Computed values

## CO-covered Ir(100), in-plane cell area 1.19 nm²
r2SCAN+rVV10//rev-vdW-DF2 results
mean adsorption energy per adsorbate at 13.4 per nm² (negative values mean binding): -2.17 eV